Simulation summary

At the HSE06 + SOC level, n-type conduction in WMo3Te2Se6 in No. 156 shows a maximum power factor divided by relaxation time at 300 K with a Seebeck coefficient magnitude of at least 100 μV/K of 7.2 ×10¹⁰ W/(m K² s) and a maximum power factor divided by relaxation time at 600 K with a Seebeck coefficient magnitude of at least 100 μV/K of 28 ×10¹⁰ W/(m K² s).
At the HSE06 + SOC level, p-type carriers in Ge3As2Se6 in No. 166 shows a maximum power factor divided by relaxation time at 300 K with a Seebeck coefficient magnitude of at least 100 μV/K of 7.7 ×10¹⁰ W/(m K² s).
At the r2SCAN + SOC level, p-type carriers in BaZrF6 (barium fluorozirconate) in No. 14 (remark: The holes are so heavy that they may hop rather than move in bands, which the calculation assumes) shows a peak relaxation-time-normalized power factor at 300 K of 6.4 ×10¹⁰ W/(m K² s), a peak relaxation-time-normalized power factor at 600 K of 6.4 ×10¹⁰ W/(m K² s) and a peak relaxation-time-normalized power factor at 900 K of 5.8 ×10¹⁰ W/(m K² s).
According to HSE06 + SOC, p-type carriers in InS (indium(II) sulfide) in No. 194 has a peak relaxation-time-normalized power factor at 900 K of 27 ×10¹⁰ W/(m K² s).